DFT results

Compound  Space group  Method  Volume [Å³/atom]
MgZnO₂  R3m  rigid-ion Morse (force field)  11.9